hexagonal Ba4OBr6 in #186 was studied in r2SCAN, where its powder SHG coefficient equals 0.26 pm/V, its max. d_SHG (all polarizations parallel) equals 0.29 pm/V and its Miller's delta equals 0.021 pm/V.
Within r2SCAN, chalcopyrite copper gallium sulfide is found to have a powder SHG coefficient of 12.2 pm/V, a max. d_SHG (all polarizations parallel) of 16.6 pm/V and a Miller's delta of 0.046 pm/V.
Within r2SCAN, chalcopyrite silver aluminum sulfide in #122 is found to have a powder SHG coefficient of 2.96 pm/V, a max. d_SHG (all polarizations parallel) of 4.05 pm/V and a Miller's delta of 0.038 pm/V.
cubic Ag3VSe4 in #215 was studied in r2SCAN, where its powder SHG coefficient equals 3.14 pm/V, its max. d_SHG (all polarizations parallel) equals 4.28 pm/V, its refractive index n equals 2.497 and its Miller's delta equals 0.022 pm/V.
tetragonal YIn(AsO4)2 in #119 was studied in r2SCAN, where its powder SHG coefficient equals 0.19 pm/V, its max. d_SHG (all polarizations parallel) equals 0.26 pm/V and its Miller's delta equals 0.012 pm/V.
Within r2SCAN, Ge2OF4 in Cc is found to have a powder SHG coefficient of 0.78 pm/V, a max. d_SHG (all polarizations parallel) of 1.40 pm/V and a Miller's delta of 0.286 pm/V.
Within r2SCAN, hexagonal Ba3Ta6Si4O26 in #189 is found to have a powder SHG coefficient of 0.55 pm/V, a max. d_SHG (all polarizations parallel) of 0.79 pm/V and a Miller's delta of 0.024 pm/V.
tetragonal Mg2Cd3TeS4 in #119 was studied in r2SCAN, where its powder SHG coefficient equals 8.24 pm/V, its max. d_SHG (all polarizations parallel) equals 11.3 pm/V and its Miller's delta equals 0.113 pm/V.
Tl2HgSiSe4 in I-42m was studied in r2SCAN, where its powder SHG coefficient equals 11.3 pm/V, its max. d_SHG (all polarizations parallel) equals 15.5 pm/V and its Miller's delta equals 0.025 pm/V.
Within r2SCAN, tetragonal CdZnGe2P4 in #82 is found to have a powder SHG coefficient of 93.8 pm/V, a max. d_SHG (all polarizations parallel) of 128 pm/V and a Miller's delta of 0.100 pm/V.
orthorhombic La3AlO6 in #36 was studied in r2SCAN, where its powder SHG coefficient equals 0.98 pm/V, its max. d_SHG (all polarizations parallel) equals 1.52 pm/V and its Miller's delta equals 0.040 pm/V.
Within r2SCAN, tetragonal Ba3Sr9Al4O16F4 in #89 is found to have a powder SHG coefficient of 0.00 pm/V and a max. d_SHG (all polarizations parallel) of 0.00 pm/V.
tetragonal InAlN2 in #122 was studied in r2SCAN, where its powder SHG coefficient equals 1.20 pm/V, its max. d_SHG (all polarizations parallel) equals 1.64 pm/V and its Miller's delta equals 0.012 pm/V.
Within r2SCAN, hexagonal tungsten diselenide in #187 is found to have a powder SHG coefficient of 6.85 pm/V, a max. d_SHG (all polarizations parallel) of 9.93 pm/V and a Miller's delta of 0.006 pm/V.
trigonal Sr2Zn2O2TeS in #156 was studied in r2SCAN, where its powder SHG coefficient equals 4.21 pm/V, its max. d_SHG (all polarizations parallel) equals 5.61 pm/V and its Miller's delta equals 0.067 pm/V.
Within r2SCAN, Mg3Ti2O7 in Cmc21 is found to have a powder SHG coefficient of 5.99 pm/V, a max. d_SHG (all polarizations parallel) of 12.1 pm/V and a Miller's delta of 0.120 pm/V.
KGe3TaO9 in P-6c2 was studied in r2SCAN, where its powder SHG coefficient equals 0.15 pm/V, its max. d_SHG (all polarizations parallel) equals 0.21 pm/V and its Miller's delta equals 0.018 pm/V.
Within r2SCAN, hexagonal SrGaAsO in #186 is found to have a powder SHG coefficient of 5.19 pm/V, a max. d_SHG (all polarizations parallel) of 6.69 pm/V and a Miller's delta of 0.024 pm/V.
chalcopyrite ZnSiAs2 in I-42d was studied in r2SCAN, where its powder SHG coefficient equals 76.1 pm/V, its max. d_SHG (all polarizations parallel) equals 104 pm/V and its Miller's delta equals 0.076 pm/V.
monoclinic niobium dioxyfluoride in #9 was studied in r2SCAN, where its powder SHG coefficient equals 17.6 pm/V, its max. d_SHG (all polarizations parallel) equals 35.9 pm/V and its Miller's delta equals 0.510 pm/V.
Within r2SCAN, tetragonal Mg2HgZnS4 in #121 is found to have a powder SHG coefficient of 9.17 pm/V, a max. d_SHG (all polarizations parallel) of 12.5 pm/V and a Miller's delta of 0.135 pm/V.
trigonal MgZnSeS in #156 was studied in r2SCAN, where its powder SHG coefficient equals 4.93 pm/V, its max. d_SHG (all polarizations parallel) equals 7.37 pm/V and its Miller's delta equals 0.085 pm/V.
rhombohedral BaSr3Ca2Mo2O12 in #160 was studied in r2SCAN, where its powder SHG coefficient equals 1.00 pm/V, its max. d_SHG (all polarizations parallel) equals 2.34 pm/V and its Miller's delta equals 0.027 pm/V.
Within r2SCAN, HgTe in P3221 is found to have a powder SHG coefficient of 24.0 pm/V, a max. d_SHG (all polarizations parallel) of 34.8 pm/V and a Miller's delta of 0.010 pm/V.
BaSrGa4O8 in Imm2 was studied in r2SCAN, where its powder SHG coefficient equals 1.07 pm/V, its max. d_SHG (all polarizations parallel) equals 1.98 pm/V and its Miller's delta equals 0.093 pm/V.
orthorhombic GaIrS in #31 was studied in r2SCAN, where its powder SHG coefficient equals 138 pm/V, its max. d_SHG (all polarizations parallel) equals 310 pm/V and its Miller's delta equals 0.033 pm/V.
Within r2SCAN, rhombohedral Ba3SrZn2W2O12 in #160 is found to have a powder SHG coefficient of 0.17 pm/V, a max. d_SHG (all polarizations parallel) of 0.25 pm/V and a Miller's delta of 0.004 pm/V.
Y4MgS7 in Cm was studied in r2SCAN, where its powder SHG coefficient equals 2.91 pm/V, its max. d_SHG (all polarizations parallel) equals 4.02 pm/V and its Miller's delta equals 0.020 pm/V.
monoclinic silver metaborate in #9 was studied in r2SCAN, where its powder SHG coefficient equals 1.54 pm/V, its max. d_SHG (all polarizations parallel) equals 2.21 pm/V and its Miller's delta equals 0.127 pm/V.
paralstonite barium calcium carbonate was studied in r2SCAN, where its powder SHG coefficient equals 0.41 pm/V, its max. d_SHG (all polarizations parallel) equals 0.60 pm/V and its Miller's delta equals 0.085 pm/V.
hexagonal SrSn3O4 in #190 was studied in r2SCAN, where its powder SHG coefficient equals 4.06 pm/V, its max. d_SHG (all polarizations parallel) equals 5.89 pm/V and its Miller's delta equals 0.037 pm/V.
Within r2SCAN, Y3NbO7 in C2221 is found to have a powder SHG coefficient of 0.04 pm/V, a max. d_SHG (all polarizations parallel) of 0.05 pm/V and a Miller's delta of 0.001 pm/V.